DFT results

Compound	Symmetry	Case	Theory	Remark	Total magnetic moment per atom [Bohr magnetons per atom]	measured
PtNi₃	I4/mmm, tetragonal	-	r2SCAN+rVV10	-	0.70	Ni0.75Pt0.25 (alloy): saturation moment per atom = 0.44 μB
Fe9AlGa2	P-3m1	-	LDA	-	1.68	-
FeCo3Ge	Cmcm	(110) surface, 7.6 Å film	LDA	-	1.28	-
La2FeAlO6	I4/m	(100) surface, 10.8 Å film	r2SCAN+rVV10	not the ground state	0.50	-
Fe₂AlSi(110) surface	P4/mmm, tetragonal	film 3.9 angstroms in thickness	HSE	-	1.34	-
CoNi₃Au₂Cu₂N₂	Fmmm, orthorhombic	-	LDA	-	0.12	-
BaMnAs₂O₈(110) surface	C2/m, monoclinic	film 8.9 angstroms in thickness	PBEsol+U	not the ground state	0.25	-
Fe₃Al₂B₂(110) surface	Cmmm, orthorhombic	film 11.4 angstroms in thickness	GGA-PBEsol	-	0.40	-
Ag₂FeSnSeS₃	Pmn2₁, orthorhombic	-	HSE	not the ground state	0.50	-
MnCo₅(110) surface	P4/mmm, tetragonal	film 5.2 angstroms in thickness	HSE03	-	2.24	-
neptunium trichloride	P6₃/m, hexagonal	-	TM	-	1.00	-
Fe₂NiPt	P4/mmm, tetragonal	-	PBEsol+SOC	-	1.59	-
Ca₂CoTeO₆(010) surface	P2₁/c, monoclinic	film 5.6 angstroms in thickness	GGA-PBEsol	-	0.10	-
Sr₂ZrMnO₆	Fm3̄m, cubic	-	HSE	not the ground state	0.30	-
Co₂PdNi₂	-	slab model of the (101̄1) surface, ≈9-Å-thick layer, indices in the ordered crystal's lattice basis	GGA-PBEsol	-	1.03	-
Ru₂Co₃	-	slab model of the (100) surface, approximately 11 Å thick, {211} in cubic notation, with iron replacing the outermost ruthenium	HISS	-	1.91	-
CoCu	R-3m	(0001) surface, 16.4 Å film	GGA-PBEsol	-	0.80	-
CsMnBiCl₆(112̄0) surface	P312, trigonal	film 10.2 angstroms in thickness	r²SCAN	-	0.56	-
MnZnCr₃AlSe₈	R3m, rhombohedral	-	GGA-PBEsol	-	1.00	-
ScAu	-	slab model of the (110) surface, roughly 14 Å in thickness, outermost Sc sites occupied by Mn	GGA-PBEsol	-	0.73	-
Nb6MoCr	I4/mmm	(100) surface, 6.8 Å film	r²SCAN	doubtful	0.13	-
Ru₂Co₂NiAl₅(112̄0) surface	R3̄m, rhombohedral	film 4.1 angstroms in thickness	r²SCAN	-	0.33	-
ScZr2Co	-	(100) film, about 9 Å thick (on the ordered crystal's own axes), with Fe for the outermost Co	GGA-PBEsol	-	0.14	-
EuRh2Ge2	I4/mmm	(100) surface, 8.2 Å film	GGA-PBEsol	-	1.37	-
Mn₂Ge(101̄0) surface	P6₃/mmc, hexagonal	film 7.1 angstroms in thickness	HISS	-	2.59	-
Fe₂Co₂Al₇(010) surface	C2/m, monoclinic	film 11.1 angstroms in thickness	MS1	-	0.39	-
CeCoSb₂	P4/nmm, tetragonal	-	TASK	doubtful	0.17	-
Mn₃Ga₂Al₂	-	slab model of the (100) surface, ≈8-Å-thick layer, indices in the ordered crystal's lattice basis	HISS	-	1.50	-
Rb3NiO2	-	(100) film, about 9 Å thick, with Cs for the outermost Rb	HISS	-	0.17	-
TlFeBr₃(001) surface	Pnma, orthorhombic	film 22.6 angstroms in thickness	GGA-PBEsol	-	0.80	-
NbCrTe₅	P2₁/m, monoclinic	-	MS-B86bl	-	0.41	-
HfTaNb₂Ni₄Si₈	I4mm, tetragonal	-	EV93	-	0.10	-